Computed values

HSE06 on r2SCAN geometries predicts that a Zn atom (neighbours O at 1.86, 1.88 and 1.91 Å; nearest metal Ga at 3.10 Å; 2.3 Å from the defect) at an O vacancy (charge +1; the missing O was bonded to 2 Ga and 1 Zn; nearest metals Ga at 1.7 Å, Zn at 2.3 Å, Ga at 3.1 Å, Ga at 3.3 Å and Ga at 3.4 Å) in non-crystalline Ga-Zn oxide of metal composition Ga:Zn = 2:1 (remark: not checked against measurements; a learned potential made the glass; it may ionize in a larger cell; the isotropic part lacks core polarization; this form is never the stable one in HSE06) has an isotropic part of the ⁶⁷Zn hyperfine interaction of 13.0 MHz, a smallest-magnitude ⁶⁷Zn A-tensor principal component of 11.0 MHz, an intermediate-magnitude ⁶⁷Zn A-tensor principal component of 12.0 MHz and a largest-magnitude principal component of the zinc-67 hyperfine interaction of 16.1 MHz.